CsK2CdF5 in Immm, (100) surface, 8.7 Å film; HSEsol; computed band gap: 6.0 eV
Ir2CoGe4 (iridium cobalt germanide) in C2/m, (110) slab, 9.8 Å thick film; r²SCAN; computed band gap: 0.0 eV
Ag3Br2Cl2(100) in P-1, 7.8 Å thick film; HSE; computed band gap: 0.4 eV
MnPtSe2S2 in P2/m; SCAN+rVV10 (remark: not the ground state); computed band gap: 0.0 eV
intermetallic Pt4NiCu5(110) in C2/m, 10.9 Å thick film; HSE; computed band gap: 0.0 eV
Hf2S in P-3m1; r²SCAN+SOC; computed band gap: 0.0 eV
UMoC2 (uranium molybdenum carbide) in Pnma, (010) slab, 7.9 Å thick film; HSE; computed band gap: 0.0 eV
PtNi2, (010) film, about 11 Å thick, with Co for the outermost Ni; HSE; computed band gap: 0.0 eV